- YScAl2N4 (No. 166), neutral Al monovacancy, 32-atom cell, from the pure elements: MACE-MPA-0 (machine-learned potential) defect formation enthalpy ΔHf 6.0 eV
- YSi2TaO8 (No. 119), neutral Si monovacancy (site 1 of 2), 36-atom cell, from the pure elements: PBE (remark: doubtful) defect formation enthalpy ΔHf 10.5 eV